According to RPBE//rev-vdW-DF2, Al(CH3CH(CH2)CH3)(Me-amd) adsorbed on Al/Cu-terminated θ-CuAl2(101) (Me-amd: N,N'-dimethylacetamidinate) (remark: the same calculation in rev-vdW-DF2 missed its lab check) has a formation energy relative to Al(s), CH4(g), NH3(g) and H2(g) of 7.51 eV.
At the HISS level, interstitial H near the interface of SiO2 on the polar faces of Al0.25Ga0.75N (2.4 Å into the amorphous SiO2 from interface 1, the metal face, (0001), of Al0.25Ga0.75N against SiO2, bonded to 1 O at charge +1, bonded to 1 Al + 1 Si at charge -1, Fermi level at the VBM of Al0.25Ga0.75N, against H2 molecules) (remark: one site in one model; not checked against measurements) shows an E^f (q = +1) of -3.17 eV.
At the HSE06 hybrid DFT level, oxygen interstitial (O_i) in amorphous In-Ga oxide with In:Ga = 1:5 (site where the defect resides as a peroxide in charge state 0, first O coordinated by Ga (1.97, 2.01 Å), second O by Ga (1.95 Å) and In (2.23 Å), Fermi level at the conduction band minimum, relative to ½O2) (remark: a learned potential made the glass; not checked against measurements, and a related check on crystals missed; one site in one model) shows a defect formation energy E^f[X^q] for q = -2 of -1.44 eV.
At the HISS level, hydrogen interstitial (H_i) in amorphous Ga-Sn oxide with Ga:Sn = 1:1 (site mean, E_F set to the CBM, μ = ½E(H2)) (remark: a learned potential made the glass; not checked against measurements) shows a defect formation energy E^f[X^q] for q = +1 of -0.59 eV and an energy of formation at charge -1, taking only the hydride form for charge -1 of 0.73 eV.
According to RPBE//rev-vdW-DF2, atomic Al adsorbed on Al/Rh-terminated RhAl(110) precovered with 15.8 Al per nm² (in-plane cell area 1.01 nm²) (remark: the same calculation in rev-vdW-DF2 missed its lab check on clean surfaces; the surface itself rearranges) has a formation energy relative to the Al bulk phase of 0.64 eV and an E_ads − E_ads(clean surface), positive if weaker of 1.00 eV.
At the HISS level, a single oxygen vacancy near the interface between (100)-oriented orthorhombic HfO2 and the amorphous SiO2 beneath it (2.1 Å into the amorphous SiO2 from interface 2, at a site bonded to 2 Si, Fermi level at the VBM of orthorhombic HfO2, against O2 molecules) (remark: one site in one model; not checked against measurements) shows an E^f (q = +1) of 4.46 eV and an E^f (q = 0) of 5.59 eV.
According to RPBE//rev-vdW-DF2, NH2 adsorbed on the Mo(321) surface precovered with 3.0 × 10^14 (CH3)3CN/cm² (in-plane cell area 1.67 nm²) (remark: the same calculation in rev-vdW-DF2 missed its lab check on clean surfaces; the layer has a lower arrangement that the search missed; the search may have missed a lower arrangement of the layer) has a ΔE_form (ref. NH3(g) and H2(g)) of -0.93 eV.
According to r²SCAN+rVV10//rev-vdW-DF2, HCO adsorbed on the Rh(111) surface precovered with 3.0 × 10^14 PF3/cm² (in-plane cell area 1.01 nm²) (remark: the same calculation in rev-vdW-DF2 missed its lab check on clean surfaces; the slab's lower magnetic state isn't used) has an energy of formation from CH4(g), H2O(g) and H2(g) of 1.26 eV.
At the rev-vdW-DF2 level, HfHCpN adsorbed on Hf/N-terminated HfN(100) (remark: this method missed its lab check) shows a formation energy relative to Hf(s), CH4(g), NH3(g) and H2(g) of 2.68 eV.
According to HISS, a near-interface Si vacancy in Si3N4/Si(001) (Si side of interface 1, depth 9.3 Å, site with 4 Si neighbors, E_F = E_VBM of Si, Si reference) (remark: one site in one model; not checked against measurements) has an E^f (q = +2) of 4.16 eV and an E^f (q = +1) of 4.13 eV.
According to rev-vdW-DF2, CHN(CH)CH2CHN(ads) on CoSi2(110) with Co/Si termination (remark: this method missed its lab check) has an energy of formation from CH4(g), NH3(g) and H2(g) of 5.08 eV.
According to RPBE//rev-vdW-DF2, CCHCHCCHC(ads) on RuAl(110) with Al/Ru termination (remark: the same calculation in rev-vdW-DF2 missed its lab check) has a ΔE_form (ref. CH4(g) and H2(g)) of 8.56 eV.
At the HSE06 hybrid DFT level, oxygen interstitial defect in amorphous In-Ga-Zn oxide of metal composition In:Ga:Zn = 2:3:1 (where, in charge state 0, a peroxide bond joins an O bound to Ga (1.97 Å) and In (2.33, 2.57 Å) with an O bound to In (2.28, 2.43 Å), E_F at the conduction band bottom, referenced to half the energy of O2) (remark: a learned potential made the glass; not checked against measurements, and a related check on crystals missed; a single hole may be bound too weakly; one site in one model) shows a defect formation energy E^f[X^q] for q = -1 of 0.04 eV.
According to HSE06 hybrid DFT, V_Si near the SiO2/4H-SiC(1-100) interface (2.1 Å into the 4H-SiC from interface 2, at a site bonded to 4 C, Fermi level at the VBM of 4H-SiC, against Si) (remark: one site in one model; the defect moves or rebonds away from this site; includes a wider rearrangement of the stack; not checked against measurements) has an E^f (q = +2) of 2.55 eV, an E^f (q = +1) of 3.71 eV and an E^f (q = 0) of 6.19 eV.
At the HISS level, one added water molecule (whole or as two hydroxyls) in amorphous Ga2O3 (at a site beside a void where it rests at charge 0 as two hydroxyls, with O bonded to Ga at 1.89 Å, Ga at 2.10 Å, and O bonded to Ga at 1.87 Å, Ga at 1.90 Å, Fermi level at the conduction band minimum, against water vapour) (remark: a learned potential made the glass; not checked against measurements, and a related check on crystals missed; without dispersion; one site in one model; includes a lasting rearrangement of the glass) shows a defect formation energy E^f[X^q] for q = 0 of -1.10 eV.
At the HSE06 hybrid DFT level, O interstitial close to the Si(001)/HfSiO4 interface (0.8 Å into the amorphous HfSiO4 from interface 2, the lower (001) face of Si against HfSiO4, bonded to 2 Hf at charge 0, bonded to 1 Hf + 1 Si at charge -2, Fermi level at the VBM of Si, against O2 molecules) (remark: one site in one model; the defect moves or rebonds away from this site; its depth differs with its charge; not checked against measurements) shows an E^f (q = -2) of -1.36 eV.
At the r²SCAN+rVV10//rev-vdW-DF2 level, CHCC(CH)O on Ir(100) (remark: the same calculation in rev-vdW-DF2 missed its lab check) shows an energy of formation from CH4(g), H2O(g) and H2(g) of 4.28 eV.
At the HSE06 (relaxed in HSE06) level, a water interstitial (H2O or 2 OH) in amorphous In-Ga-Zn oxide of atomic ratio In:Ga:Zn = 2:1:2 (averaged over void-adjacent sites, E_F at the CBM, relative to H₂O(g)) (remark: a learned potential made the glass; not checked against measurements, and a related check on crystals missed; without dispersion) shows an E^f(q = 0) for the 2 OH configuration of -0.75 eV.
At the HISS level, a Ge vacancy near the interface of pseudomorphic Si on Si0.75Ge0.25(001) (2.1 Å into the Si0.75Ge0.25 from interface 1, at a site bonded to 4 Si, Fermi level at the VBM of Si0.75Ge0.25, against Ge) (remark: one site in one model; not checked against measurements) shows an E^f (q = +2) of 4.65 eV, an E^f (q = +1) of 4.59 eV and an E^f (q = -2) of 6.50 eV.
According to HISS, vacant O site near the boundary between non-crystalline La2O3 and non-crystalline HfO2 (distance to interface 2 = 5.2 Å, in a-HfO2, Hf coordination number 3, E_F − E_VBM(a-La2O3) = 0, μ from the O2 molecule) (remark: one site in one model; includes a wider rearrangement of the stack; not checked against measurements) has an E^f (q = +1) of 2.72 eV.
At the HSE06 hybrid DFT level, vacant O site near the boundary between non-crystalline La2O3 and non-crystalline SiO2 (a-La2O3, 1.8 Å from interface 1, 4-La-bonded site, E_F at a-La2O3 VBM, chemical potential from the O2 molecule) (remark: one site in one model; the defect moves or rebonds away from this site; not converged with the cell's size; a lower structure may be missing; not checked against measurements) shows an E^f (q = +2) of -2.31 eV.
At the HISS level, an O vacancy near the interface of Al2O3 on In0.5Ga0.5As(110) (3.3 Å into the amorphous Al2O3 from interface 2, the lower (110) face of In0.5Ga0.5As against Al2O3, at a site bonded to 3 Al, Fermi level at the VBM of In0.5Ga0.5As, against O2 molecules) (remark: one site in one model; not checked against measurements) shows an E^f (q = 0) of 6.84 eV.
At the rev-vdW-DF2 level, AlH(CH3) on Al/Ni-terminated NiAl(110) with preadsorbed Cp (2.4 nm⁻²) (in-plane cell area 1.64 nm²) (remark: this method missed its lab check on clean surfaces; the search may have missed a lower arrangement of the layer) shows a formation energy relative to Al(s) and CH4(g) of -0.49 eV.
At the optB88-vdW//rev-vdW-DF2 level, CH3CHOH/Ru(0001) precovered with hfac at a density of 1.3 nm⁻² (1.59 nm² cell, hfac: hexafluoroacetylacetonate) (remark: the same calculation in rev-vdW-DF2 missed its lab check on clean surfaces) shows an energy of formation from CH4(g), H2O(g) and H2(g) of 0.93 eV.
According to r²SCAN+rVV10//rev-vdW-DF2, AlH(CH3) adsorbed on the (10-11) facet of Ni2Al3 with Al as the terminating layer (remark: the same calculation in rev-vdW-DF2 missed its lab check) has a formation energy relative to Al(s) and CH4(g) of -0.32 eV.
According to HSE06 hybrid DFT, Ga_Si near the SiO2/GaN polar-face interfaces (1.3 Å into the amorphous SiO2 from interface 2, the N face, (000-1), of GaN against SiO2, at a site bonded to 1 N + 3 O, Fermi level at the VBM of GaN, against α-Ga and Si) (remark: one site in one model; a hybrid's energy for a metal is a doubtful reference; not checked against measurements) has an E^f (q = +1) of 2.67 eV, an E^f (q = 0) of 4.23 eV and an E^f (q = -1) of 4.95 eV.
According to HSE06 hybrid DFT, O interstitial close to the Ge(001)/GeO2 interface (3.8 Å into the Ge from interface 1, bonded to 2 Ge at charge 0, Fermi level at the VBM of Ge, against O2 molecules) (remark: one site in one model; not converged with the cell's size; not checked against measurements) has an E^f (q = 0) of -1.61 eV.
At the r²SCAN+rVV10//rev-vdW-DF2 level, TaH(NH2)Cp2 adsorbed on N-terminated ε-TaN(10-11) (remark: the same calculation in rev-vdW-DF2 missed its lab check; an adsorbate's ring lies on the surface, and has nearly left its metal) shows a formation energy relative to Ta(s), CH4(g), NH3(g) and H2(g) of 7.53 eV.
At the RPBE//rev-vdW-DF2 level, atomic H adsorbed on Si-terminated tetragonal WSi2(112) precovered with 4.8 Cl per nm² (1.24 nm² cell) (remark: the same calculation in rev-vdW-DF2 missed its lab check on clean surfaces) shows a formation energy relative to H2(g) of -0.12 eV and an E_ads − E_ads(clean surface), positive if weaker of 0.40 eV.
According to RPBE//rev-vdW-DF2, SiH2CH3/CH3-covered tetragonal MoSi2(112) (Si-terminated, 6.5 CH3/nm²) (in-plane cell area 1.24 nm²) (remark: the same calculation in rev-vdW-DF2 missed its lab check on clean surfaces; the surface itself rearranges; the layer has a lower arrangement that the search missed; may include a further rebuilding of the surface) has an energy of formation from CH4(g), SiH4(g) and H2(g) of 1.30 eV and an E_ads − E_ads(clean surface), positive if weaker of 1.46 eV.
At the RPBE//rev-vdW-DF2 level, SiHCl2 adsorbed on Si-terminated C54-TiSi2(111) precovered with 3.9 (Cp) per nm² (in-plane cell area 1.82 nm²) (remark: the same calculation in rev-vdW-DF2 missed its lab check on clean surfaces; the layer has a lower arrangement that the search missed) shows an energy of formation from HCl(g), SiH4(g) and H2(g) of 0.01 eV.
At the optB88-vdW//rev-vdW-DF2 level, SiH3SiHSiH3 adsorbed on Si-terminated TaSi2(10-12) precovered with 15.7 F per nm² (1.53 nm² cell) (remark: the same calculation in rev-vdW-DF2 missed its lab check on clean surfaces; the surface itself rearranges; the layer rearranges into a lower form than its reference; the search may have missed a lower arrangement of the layer; may include a further rebuilding of the surface) shows a ΔE_form (ref. SiH4(g) and H2(g)) of -0.28 eV.